Calculated properties

- gas-phase silylation Ir(EtCp)(CO)2 + SiH4 → Ir(SiH3)(CO)2 + EtCpH, EtCpH: 1-ethylcyclopentadiene: ωB97X-D3(BJ) d(Ir–Si) of the new bond in the first product 2.30 angstrom, MBO(Ir–Si) for the new bond in the first product 1.12, Hirshfeld atomic charge of iridium in product 1 -0.03 e, newly formed H–C bond distance in product 2 1.11 angstrom, Mayer bond order between the newly bonded H and C atoms in the second product 0.92